HSE06 (partly with r2SCAN force constants) + T-matrix run on 4H-SiC in P6_3mc, substitutional ruthenium impurity at the silicon site, 4H, hex. Si lattice site, uncharged (remark: not checked against measurements; from a small supercell, whose images affect the defect strongly) finished: phonon-scattering resonance frequency f_res = 4.5 THz